According to B1WC, a neutral F vacancy (site 1 of 3) in BaTiF5 [C2/c] (42-atom cell) has a calculated widest gap near the Fermi level of 4.770 eV, a calculated gap between filled and empty levels of 1.904 eV, a net spin moment of the cell of 7 μB and a largest spin moment on one atom of 1.082 μB. At the r2SCAN+SOC level, the (100) surface of LaPdGeP [P4/nmm] (8.3 Å film) shows a calculated band gap of 0.00 eV.